Computed values

Formula & Case & Functional & Remark & Result \\
\hline
Q³ α-cristobalite SiO$_2$(101) surface (4.9 SiOH nm⁻²) & band of the bend of OH bonded to Hf and Ti (one mode per cell) at the reacting site after the step Hf-O-H* + TiCl4 → Hf-O-TiCl3* + HCl (earlier: HfCl4 binds at O-H and loses Cl as HCl, then H2O replaces the grafted group's Cl with OH, releasing HCl (three times)), lateral cell size 1.6 nm² & DFT (PBEsol) & such values missed their lab check in r2SCAN+rVV10; the product may have lower forms & harmonic wavenumber 738 cm-1 \\
β-Si3N4(0001) with 6.0 NH2 and 6.0 NH per nm² & band of the antisymmetric N-H stretch of weakly hydrogen-bonded NH2 bonded to Hf and Si (mixed with the N-H stretch of weakly hydrogen-bonded NH bonded to two Si; one mode per cell) at the reacting site after the step N-H* + Hf(NMe2)4 → N-Hf(NMe2)3* + HNMe2, 1.5 nm² cell & r2SCAN+rVV10 & such values missed their lab check in r2SCAN+rVV10; the product may have lower forms & harmonic wavenumber 3528 cm-1; harmonic wavenumber with D in place of H 2594 cm-1 \\